Computed values

compound; space group; system; theory; remark; result
freestanding (010)-oriented monoclinic ZrO2 (P21/c) thin film with a thickness of 6 cation layers; -; with 2 NH3 taken up on each face per 27 Å² cell; one-shot HSE06 on r2SCAN+rVV10 orbitals and geometries; "not checked against measurements; sensitive to the arrangement of H"; Δ(E_vac − E_VBM) relative to the bare film (bulk VBM, mean of the two faces) -3.26 eV
the gas-phase dissociative ionization e⁻ + MoOS → MoS⁺ + O + 2 e⁻; -; -; r2SCAN-D4//ωB97X-D3(BJ); not checked against measurements; thermochemical threshold Eth(0 K) 13.89 eV
amorphous Al2O3 with 7.2 OH per nm²; -; "reaction O-H* + WCl5 → O-WCl4* + HCl at a full inhibitor layer of aniline (bound by aniline + OH* → C6H6N* + H2O; 4.5 per nm²), less one molecule per cell,, 1.11 nm² cell"; optB88-vdW//r2SCAN+rVV10; "not checked against measurements; a surface atom is drawn up, over an unknown barrier; an unconfirmed saddle; one patch of a glass that a learned potential made; the slab has a lower form"; "energy of the transition state with respect to the separated reactants 0.94 eV; ETS − EIS, with the adsorbed state as initial state (IS) 1.76 eV; transition-state energy difference between the inhibited and uninhibited surfaces (inhibited − uninhibited, each at its best site) 2.35 eV"
one Al atom on free-standing monolayer 1H-WSe2 with one Se vacancy in the upper face; -; -; r2SCAN+rVV10; this method missed its lab check; "binding energy at the most stable site, relative to the free atom (positive = bound) 2.83 eV; energy at the penetration transition state, referenced to the free atom 0.43 eV; energy at the most stable site relative to bulk Al 0.90 eV; energy change on moving one Al atom from the bulk to the transition state for crossing the sheet 4.16 eV; ΔE at the most stable site, relative to an adatom on the defect-free sheet -1.88 eV; energy at the through-sheet saddle point with respect to an adatom on the defect-free sheet 1.38 eV"
gas-phase dissociation MgCpBr → MgBr + Cp; -; -; PBE0-D3(BJ)//ωB97X-D3(BJ); not checked against measurements; bond dissociation energy D_0 3.46 eV
gas-phase reaction RhF6 → RhF4 + F2; -; -; PBE0-D3(BJ); not checked against measurements; "reaction enthalpy at 298 K 195.0 kJ mol⁻¹; ΔrS at 298 K, 1 bar 181 J/(mol K)"
amorphous phase of SrTiO3; -; reaction Ti-O + H2O → Ti-OH + H-O of one molecule with one Ti-O bond, at one 1.8 Å bond picked for a low transition state, with the attacked Ti bonded to 5 O, and the leaving O to 1 Ti and 3 Sr at angles of 100°, 100° and 106° to the bond; r2SCAN on r2SCAN+rVV10 geometries; "barely checked against measurements; a learned potential made the glass; other bonds change too; probably about 0.2 eV too low, to judge by coupled cluster on molecules; the search is unsure in glasses with a metal; includes the molecule's move from another atom, where it may react more easily; the attacked bond doesn't fully break; a higher saddle may lie on the way"; activation energy Ea from the lowest-energy pre-reaction state at the bond 0.29 eV
substrate-free ultrathin HfO2 film (polar orthorhombic Pmn21 parent phase, (101) orientation, 6 cation layers); -; indexed on a 3.4 × 5.1 × 3.8 Å cell, with 1 × (F⁻ added on the positive face and O replaced by F on the negative face) per 26 Å² cell; r2SCAN+rVV10; "not checked against measurements; it may have no barrier to the lower form; only metastable; the k-mesh can miss a band edge"; "EA (bulk band edge, positive polar face) 2.70 eV; Eea relative to the bulk conduction-band edge (negatively polarised face) 2.68 eV"
amorphous SiO2 with 4.1×10¹⁴ OH/cm²; -; "Mo(CO)6 adsorbed on a full inhibitor layer of pivalic acid (bound by tBuCOOH + OH* → C5H9O2* + H2O; 2.8 per nm²), 1.45 nm² cell"; transition-state theory on HSE06-D3(BJ)//r2SCAN+rVV10; "not checked against measurements; one patch of a glass that a learned potential made; the slab has a lower form; with estimated vibrations"; "kB T² d ln k_des/dT for molecular desorption at 250 °C 0.46 eV; 150 °C rate constant for desorption as the intact molecule, as log10(k/s⁻¹) 10.9; 250 °C rate constant for desorption as the intact molecule, as log10(k/s⁻¹) 12.0; 350 °C rate constant for desorption as the intact molecule, as log10(k/s⁻¹) 12.7"
AlN (aluminum nitride); P63mc, #186; intrinsic I2 fault on the (0001) plane; r2SCAN; -; "expansion normal to the fault plane 0.073 Å; electron potential-energy step across the fault, towards the cation face -0.576 eV"
clean (110) surface of NiAl; -; "surface Ni atom (bonded to 6 Al and 4 Ni, and to 2 Si of the adsorbate; 0.1 Å above the adsorbate-free surface's top heavy atom) beside intact adsorbed Si2H6, coverage 1.08 per nm²"; r2SCAN ΔSCF on r2SCAN+rVV10 geometries; "its lab check passed, but had no case like this; partly dissociated, with a bond stretched by over 18%"; "BE(Ni 2p3/2) relative to the Fermi edge with single-line experimental calibration 853.50 eV; ΔEB(Ni 2p3/2) relative to the substrate line 0.63 eV; Ni 2p3/2 CLS in the initial-state approximation, relative to the substrate peak 0.59 eV; screening component of the substrate-referenced nickel 2p3/2 binding-energy shift 0.04 eV"
dicobalt hexacarbonyl tert-butylacetylene adsorbed on 4H-SiC(0001), with one OH on each top Si atom; -; coverage 0.56 per nm², intact; ωB97M-V//r2SCAN+rVV10; "not checked against measurements; an idealized termination"; adsorption energy, defined as E(adsorbate/surface) − E(surface) − E(free adsorbate) -0.91 eV